1. TaMo4 (I4/m), +3.6% biaxial strain in the (001) plane: DFT (PBEsol) D(E) averaged from about 0.2 eV below to about 0.2 eV above E_F 0.539 states/eV per atom, strain energy 61.64 meV atom⁻¹, mean in-plane stress σ_∥ (positive = tensile) 16.31 GPa
2. HfZr3O (Pm-3m): DFT-LDA D(E) averaged from about 0.2 eV below to about 0.2 eV above E_F 0.791 states/eV per atom
3. Zr6CO2 (P-31m): HSE06 hybrid DFT D(E) averaged from about 0.2 eV below to about 0.2 eV above E_F 0.582 states/eV per atom
4. L12 ZrPt3 (Pm-3m): DFT (PBEsol) D(E) averaged from about 0.2 eV below to about 0.2 eV above E_F 0.162 states/eV per atom, mean Fermi velocity ⟨v_F⟩ 3.804 10⁵ m/s, Hill shear modulus 120.4 GPa, aggregate Young's modulus Y (VRH) 311.8 GPa, C11 381.3 GPa, C12 188.9 GPa